Simulation summary

## trigonal ZrSSe in P3m1, at 3 GPa
r2SCAN+D3(BJ) results
lattice parameter along the a axis: 3.677 angstrom
unit cell dimension c: 5.747 angstrom
calculated density: 4.991 g/cc
mean NN distance: 2.585 angstrom
shortest bond length from S to its first coordination sphere: 2.542 angstrom
longest S–neighbour distance in the first coordination sphere: 2.542 angstrom

## rhombohedral Mg2GaBiO6 in R3, -3% biaxial strain in the (10-10) plane
DFT-HSE06 results
calculated energy gap: 3.03 eV

## rhombohedral Pt2Au3 in R-3m, -1% biaxial strain in the (0001) plane
DFT-PBEsol results
remark: without LO-TO splitting
highest phonon wavenumber at q = 0 (without LO–TO splitting): 165 cm⁻¹

## cubic cesium lead chloride (CsPbCl3) in Pm-3m, on the lattice of CsYbCl3
DFT-HSE06 results
calculated lowest direct band-gap energy E_dir: 2.243 eV

## monoclinic InGaB4N6 in Cm
PET-OMat-S (machine-learned potential) results
V/N: 10.0 A^3/atom

## tetragonal Fe6Ga2C in P4/mmm
DFT-r2SCAN results
V/N: 11.5 A^3/atom

## monoclinic NiPtAg2O4 in P2/m, -3% uniaxial strain along [010]
BEEF-vdW results
ΔE vs. the undeformed cell: 7.532 meV per atom
tension-positive uniaxial stress: -5.873 GPa

## eta-AuSn4 in Ccce, +1.6% uniaxial strain along [100]
PET-OMAD-S (machine-learned potential) results
remark: without LO-TO splitting
highest phonon wavenumber at q = 0 (without LO–TO splitting): 138 cm⁻¹

## ScNbO4 in I41/a
DFT-r2SCAN results
mean electronic dielectric constant ε_∞: 5.172
long-wavelength refractive index n_∞ averaged over polarisation directions: 2.274
linear birefringence (e-ray index minus o-ray index): -0.130

## triclinic Ga2In2TeS3Se2 in P1
DFT-r2SCAN results
electron effective mass m*: 0.20 mₑ

## tetragonal V4GaGe in P4/mmm, -1% biaxial strain in the (001) plane
SevenNet-l3i5 (machine-learned potential) results
wavenumber of the lowest-lying optical phonon at the Brillouin zone centre (negative if imaginary): 109.5 cm⁻¹

## trigonal Ca2Li3 in P-3m1
MS1 results
formation energy: 0.08 eV per atom